- Nb$_{2}$TaZrN$_{4}$ (space group P3m1, No. 156): DFT (PBEsol) lowest optical phonon at the zone centre (negative if imaginary) 100.7 cm⁻¹, resistivity from phonons at 300 K (in the basal plane) 17.64 μΩ cm, resistivity from phonons at 300 K (along c) 66.93 μΩ cm, electron-phonon coupling constant λ 0.198, electrons' mean free path at 300 K 12.67 nm
- ordered ZnS$_{0.75}$Se$_{0.25}$ (space group I4/mmm, No. 139): r²SCAN+SOC density of states within about 0.2 eV of the Fermi level 0.170 states/eV per atom
- Al$_{2}$CdTe$_{4}$ (space group P$\bar{4}$2m, No. 111): DFT (PBEsol) hole mass (harmonic mean over directions) 0.579 m_e, shear modulus (Hill average) 16.50 GPa, Young's modulus (Hill average) 42.49 GPa, elastic constant C11 50.45 GPa, elastic constant C12 34.83 GPa
- GaSc$_{3}$O$_{6}$ (space group Cmc2$_{1}$, No. 36), at p = 12 GPa: DFT (r2SCAN) lattice constant a 8.119 Å, lattice constant b 10.17 Å, lattice constant c 5.036 Å, density 4.803 g/cm³, mean distance to the nearest neighbour 1.923 Å, mean distance from the Sc site to its 7 nearest neighbours 2.151 Å